Calculated properties

DFT (LDA) predicts that Cd4S3Te (Amm2) has a lowest Γ-point phonon frequency excluding acoustic modes (imaginary reported as negative) of 27.26 cm^-1.
B3LYP predicts that stannite-type CuMn2InSe4 (ε_biax = -2.25% in the (001) plane) has a magnetic moment per atom of 0.0 μ_B/atom.